Ba<sub>2</sub>WO<sub>5</sub> (barium tungsten oxide) (Pnma), (001) surface plane, outermost layer Ba, subsurface O; r2SCAN; surface energy σ 0.48 J/m2
P<sub>4</sub>S<sub>12</sub>V<sub>3</sub> (C2), (101) surface plane, outermost layer half a layer of S, subsurface 2 P, half a layer of S and V<sub>3</sub>S<sub>8</sub>; r²SCAN+rVV10; surface energy σ 0.59 J/m2
L10 MnGa (P4/mmm), (100) surface, ending in half a plane of Ga over Mn; r2SCAN; surface energy σ 1.45 J/m2
NOZr<sub>3</sub> (R-3), (10-11) surface plane, outermost layer Zr, subsurface O; r2SCAN; surface energy σ 1.88 J/m2
As<sub>3</sub>Be<sub>2</sub>PSn<sub>2</sub> (C2), (100) surface plane, outermost layer half a layer of As, subsurface BeSn; r2SCAN; surface energy σ 0.92 J/m2
AgScCr<sub>2</sub>O<sub>8</sub>·2H<sub>2</sub>O (P-1), (01-1) surface plane, outermost layer H, subsurface half a layer of Ag and OH; r2SCAN; surface energy σ 0.27 J/m2
Y-Rh-Ga-Al compound YRh<sub>4</sub>Ga<sub>2</sub>Al (R-3m), (10-11) surface plane, outermost layer half a layer of Y, subsurface Rh; r2SCAN; surface energy σ 1.99 J/m2
n = 2 Ruddlesden–Popper O<sub>7</sub>Sr<sub>3</sub>Ti<sub>2</sub>, (101) surface plane, outermost layer half a layer of Sr, subsurface O, Sr and O; r2SCAN; surface energy σ 1.17 J/m2
Ho2CdGe2 (P4/mbm), (110) surface, ending in half a plane of Cd over Ho; r2SCAN; surface energy σ 1.25 J/m2
Eu-Mg-Pb compound EuMgPb (Pnma), (001) surface plane, outermost layer Eu, subsurface Pb; r2SCAN; surface energy σ 0.73 J/m2
Co-Ni compound Co<sub>5</sub>Ni (P-62m), (10-11) surface plane, outermost layer half a layer of Co, subsurface Co, Co and Ni; r2SCAN; surface energy σ 2.74 J/m2
ScRuGe (scandium ruthenium germanide) (P-62m), (10-10) surface plane, outermost layer Sc, subsurface Ge; r2SCAN; surface energy σ 2.14 J/m2
Na2TeO3 (P21/c), (011) surface, ending in O over Te; r2SCAN; surface energy σ 0.24 J/m2
Y<sub>3</sub>Pd<sub>20</sub>P<sub>6</sub> (yttrium palladium phosphide) (Fm-3m), (111) surface plane, outermost layer 3 Pd, subsurface 3 Pd and 3 P; r2SCAN; surface energy σ 1.14 J/m2
Y3Cu4Sn4 (Immm), (100) surface, ending in Y3Cu4Sn4 over Y3Cu4Sn4; r2SCAN; surface energy σ 1.38 J/m2
Mn-Co-Ga compound Mn<sub>3</sub>Co<sub>4</sub>Ga (I4/mmm), (101) surface plane, outermost layer half a layer of Ga, subsurface Co; r2SCAN; surface energy σ 2.46 J/m2
S<sub>3</sub>Sc<sub>4</sub>Se (Cmmm), (201) surface plane, outermost layer Sc, subsurface Sc<sub>2</sub>SeS<sub>3</sub>; r2SCAN; surface energy σ 0.61 J/m2
CuAuSn (I4/mmm), (101) surface, ending in half a plane of Cu over Au; r2SCAN; surface energy σ 0.92 J/m2
Sr-Ga compound Sr<sub>3</sub>Ga<sub>4</sub> (Immm), (013) surface plane, outermost layer half a layer of Sr, subsurface Ga; r2SCAN; surface energy σ 0.83 J/m2
Zr-V-Ru compound Zr<sub>2</sub>V<sub>3</sub>Ru (P6<sub>3</sub>/mmc), (0001) surface plane, outermost layer half a layer of Ru, subsurface Zr; r2SCAN; surface energy σ 2.71 J/m2
BaYCuTe<sub>3</sub> (barium yttrium copper telluride) (Cmcm), (011) surface plane, outermost layer Cu, subsurface Te; r²SCAN+rVV10; surface energy σ 0.52 J/m2
C<sub>10</sub>H<sub>13</sub>O<sub>11</sub>Pr (P-1), (100) surface plane, outermost layer H (out of CH<sub>2</sub>O<sub>2</sub>), subsurface H (out of 3 H), 2 O, half a layer of O, 2 H (out of 3 H), H, CHO<sub>2</sub> (out of CH<sub>2</sub>O<sub>2</sub>) and O; r²SCAN+rVV10; surface energy σ 0.38 J/m2
In<sub>2</sub>VTe<sub>4</sub> (indium vanadium telluride) (P-3m1), (0001) surface plane, outermost layer Te, subsurface In; r²SCAN+rVV10; surface energy σ 0.13 J/m2
MgHgCd<sub>2</sub>Se<sub>4</sub> (magnesium mercury cadmium selenide) (I-42m), (101) surface plane, outermost layer half a layer of Hg, subsurface Se; r²SCAN+rVV10; surface energy σ 0.60 J/m2